First-principles data

r2SCAN gives Mg2Pt4AlSi3 [P-4m2] a Pt-5d N(E_F) per eV per Pt atom of 0.30, an Al-3p N(E_F) per eV per Al atom of 0.35 and a Si-3p N(E_F) per eV per Si atom of 0.58.
r2SCAN predicts that YbMnGe [P-62m] has an avg. Bader charge (Yb) of 1.35 e, an avg. Bader charge (Mn) of 0.30 e and an avg. Bader charge (Ge) of -1.65 e.
r2SCAN gives YNi2GeSi [I4mm] a shortest Ni–Si bond length of 2.27 Å, a shortest Ni–Ge bond length of 2.35 Å and a shortest Y–Ge bond length of 3.07 Å.
r2SCAN predicts that Zr3Fe3N [Fd-3m] has an enthalpy of formation of -0.68 eV/atom.
r2SCAN predicts that Mg3Pd2Pt2 [C2/m] has a Drude plasma energy ħΩ_p of 5.55 eV, an RMS Fermi velocity of 7.11 ×10⁵ m/s, a λ × ρ_0 of 12.0 ×10⁻¹⁶ Ω m², a minimum plasma energy ħω_p of 5.47 eV, an ω_p,max of 5.66 eV and a ρλ product along the best axis of 11.3 ×10⁻¹⁶ Ω m².
r2SCAN gives Chevrel-phase TlMo6Se8 an avg. Bader charge (Tl) of 0.65 e, an avg. Bader charge (Mo) of 0.87 e and an avg. Bader charge (Se) of -0.73 e.
r2SCAN+U gives BaLaCrTiO6 [Pmma] an electron density-of-states effective mass of 3.8 mₑ, a conduction-band effective DOS at 300 K of 1.8e+20 per cm³, a separation between the lowest conduction band and the next one of the same spin of 0.00 eV, a hole effective mass m_p* of 6.0 mₑ, a density of states effective mass of holes of 13 mₑ and an effective density of states at the valence band edge at 300 K of 1.2e+21 per cm³.
r2SCAN predicts that TbBe13 [Fm-3c] has a free-carrier plasma energy without interband screening of 4.22 eV, a lowest plasmon frequency of 17.61 eV, a solar absorptance of an opaque sample of 46 %, a luminous transmittance of a 10 nm thick film of 29 % and an avg. Im ε_inter for λ from 800 to 2500 nm of 19.
r2SCAN+U+rVV10 predicts that RbCo2SbCl8 [R-3] has a calculated VBM–CBM gap of 2.91 eV.
r2SCAN+U gives SrNiF6 [R-3] a strontium electric field gradient (V_zz) of 1.74 ×10²¹ V/m², a η_Q(Sr) of 0.00, a size of the Sr NMR quadrupolar coupling C_Q of 12.8 MHz, a maximum strontium nuclear quadrupole resonance (NQR) frequency of 2.14 MHz, a nickel electric field gradient (V_zz) of 0.27 ×10²¹ V/m² and a η_Q(Ni) of 0.00.
r2SCAN gives SrLa3Ru [Cmmm] an atomic volume of 38.0 Å^3/atom.
r2SCAN+rVV10 predicts that Ba2BiZnS5 [Cmc21] has an avg. Bader charge (Ba) of 1.48 e, an avg. Bader charge (Bi) of 1.40 e, an avg. Bader charge (Zn) of 0.91 e and an avg. Bader charge (S) of -1.06 e.
r2SCAN predicts that Sr2Mg2Zn3 [C2/m] has a free-carrier plasma energy without interband screening of 4.13 eV, a minimum Drude plasma frequency over polarization directions of 3.42 eV, a lowest plasmon frequency of 9.75 eV, a negative of the ratio of the real to the imaginary part of the permittivity at 633 nm of 1.1, a solar absorptance of an opaque sample of 29 % and a luminous transmittance of a 10 nm thick film of 31 %.
r2SCAN+U predicts that CeTiO3Cl [C2/m] has an O 2p electron count per atom (filled states) of 4.8, a centroid of the occupied O 2p PDOS (E_VBM = 0) of -4.52 eV, a Cl 3p electron count per atom (filled states) of 5.4 and a centroid of the occupied Cl 3p PDOS (E_VBM = 0) of -4.40 eV.
r2SCAN predicts that TiMn [Pm-3m] has a Ti 3d electron count per atom (filled states) of 3.0, a barycentre of the filled part of the Ti 3d band referenced to the Fermi energy of -1.74 eV, a Mn 3d electron count per atom (filled states) of 5.9 and a barycentre of the filled part of the Mn 3d band referenced to the Fermi energy of -1.93 eV.
r2SCAN predicts that K2CdP2O6 [C2/m] has an enthalpy of formation of -2.21 eV/atom.
r2SCAN+rVV10 gives BaAg2BiSb [P4/nmm] a real part of the dielectric constant at a wavelength of 633 nm of 10 and an imaginary part of the dielectric constant at a wavelength of 633 nm of 11.
r2SCAN predicts that NaAmS2 [R-3m] has an Am-projected spin moment magnitude from a calculation with spin-orbit coupling of 5.67 μB and a total spin magnetic moment with spin-orbit coupling of 5.84 μB per formula unit.
r2SCAN gives PdTiO4 [I41md] a m_e* of 1.00 mₑ.
r2SCAN gives Rb8Au2HgO [P-1] a shortest Rb–O bond length of 2.74 Å, a first-neighbor distance r(Au–Au) of 2.85 Å, a shortest Rb–Hg bond length of 3.48 Å and a shortest Rb–Au bond length of 3.53 Å.
r2SCAN predicts that Sc6NiZn5 [Cmmm] has an avg. Im ε_inter for λ from 800 to 2500 nm of 16.
r2SCAN+rVV10 shifted to the HSE06 gap predicts that Ba2ScGaTe5 [Cmc21] has a refractive index in the long-wavelength limit of 2.83, a high-frequency dielectric constant ε_∞ of 7.98, a real part of the complex refractive index at 589 nm of 3.18, a long-wavelength Δn of 0.145, a Δn(589 nm) of 0.290 and a direct optical absorption onset E_onset at 1 μm⁻¹ of 1.30 eV.
r2SCAN gives SrOsO4 [Pbcm] a strontium electric field gradient (V_zz) of 6.40 ×10²¹ V/m², a η_Q(Sr) of 0.71, a size of the Sr NMR quadrupolar coupling C_Q of 47.2 MHz and a maximum strontium nuclear quadrupole resonance (NQR) frequency of 7.54 MHz.
r2SCAN shifted to the HSE06 gap + SOC predicts that Pb3Se2At2 [C2/m] has a refractive index (589 nm, 44° from c) of 4.13, a refractive index n_b at 589 nm of 4.40 and a principal refractive index at 589 nm (35° from a) of 4.68.
r2SCAN+rVV10 predicts that KAgHoCl5 [C2/c] has an atomic volume of 28.2 Å^3/atom.
r2SCAN+rVV10 gives NH4PO2F2 [Pnma] an energy separation ΔE to the next valence band of 0.00 eV.
r2SCAN gives Ca2MgIr4P3 [P-4m2] a real part of the dielectric constant at a wavelength of 633 nm of 1.9 and an imaginary part of the dielectric constant at a wavelength of 633 nm of 18.
r2SCAN predicts that Rh3As2 [P-4m2] has an avg. Bader charge (Rh) of -0.08 e and an avg. Bader charge (As) of 0.12 e.
r2SCAN gives Hf3Fe2Zn [P4/mmm] (remark: metallic, and in good metals electrons carry most of the heat) a B/G ratio of 2.08, a longitudinal acoustic velocity of 4.27 km s⁻¹, a shear wave velocity of 2.31 km s⁻¹, a mean acoustic wave velocity of 2.58 km s⁻¹, a Debye temperature T_D of 302 K and a glass limit of κ_lat of 0.77 W/mK.
r2SCAN+U+rVV10 predicts that NaTl2TiBr6 [P-1] has an atomic volume of 30.1 Å^3/atom.
r2SCAN gives HfNiP [P-6m2] a C11 of 367 GPa, a C12 of 168 GPa, a C13 of 116 GPa, a C33 of 259 GPa and a C44 of 110 GPa.
r2SCAN+U predicts that CaNi2O3(O2) [Pmmn] has a Ni 3d electron count per atom (filled states) of 8.0, a centroid of the occupied Ni 3d PDOS (E_VBM = 0) of -3.70 eV, an O 2p electron count per atom (filled states) of 4.9 and a centroid of the occupied O 2p PDOS (E_VBM = 0) of -3.44 eV.